DFT results

crystal, symmetry, theory, remark, result
K2In2GeSe6, "Cc, #9", hybrid DFT (HSE06), -, calculated smallest valence-to-conduction band separation at the same k-point 2.12 eV; calculated Eg^SOC 2.05 eV
NaAlGeO4 (110), "Pna21, #33", DFT (r2SCAN), may be polar, E_surf 1.17 J/m²
Li3In3SiTe4Se4, "P2, #3", "the study of doping limits (r2SCAN+rVV10, against HSE06's band edges)", -, p-type doping limit relative to the valence band maximum 0.93 eV; n-type doping limit (E_CBM − EF) 0.98 eV; doping limit (lesser of n-type and p-type) 0.93 eV
Mo2Te3Se, "P3m1, #156", r2SCAN+rVV10, -, average volume per atom 24.3 Å³/atom
Ga2CrS4, "C2/m, #12", r2SCAN+rVV10, -, average volume per atom 20.1 Å³/atom
Er6Pd2Pt (10-11), "P-62m, #189", r2SCAN+rVV10, -, E_surf 1.39 J/m²
Sc3Zr6Ga2Ge6Te, "Pmmn, #59", DFT (r2SCAN), -, calculated Eg 0.00 eV
FeAu6HgBi4Sb12, "R-3, #148", DFT (r2SCAN), -, average volume per atom 26.2 Å³/atom
TlLa6Hf10Se6S20, "C2/m, #12", DFT (r2SCAN), -, Wulff area fraction of the main facet family 83 %; ECS flatness 8.1; particle elongation (Gibbs–Wulff construction) 1.14
LiPtSb2, "P-3m1, #164", DFT (r2SCAN), -, bulk modulus B0 51 GPa
Ir3PdSi2 (113), "P-4m2, #115", DFT (r2SCAN), -, workfunction 5.12 eV
MgCr5S8, "I-4m2, #119", DFT (r2SCAN), -, bulk modulus B0 86 GPa
Ag2ZnNiO4, C2/c, DFT (r2SCAN), -, crystal density 7.21 g/cc; energy relative to competing phases -24 meV/atom; energy of cohesion 3.78 eV atom⁻¹
ZnIn2Se4 (zinc indium selenide), "Fd-3m, #227", r2SCAN+rVV10, -, E_f -0.71 eV atom⁻¹
Mg3IrW4O16, "P2/c, #13", r2SCAN+U, -, average volume per atom 10.9 Å³/atom
Ba2La6Ni8Sn15Sb, "Pmm2, #25", DFT (r2SCAN), -, crystal density 7.47 g/cc; energy relative to competing phases 25 meV/atom; energy of cohesion 4.30 eV atom⁻¹; total DOS at the Fermi energy 0.45 per eV per atom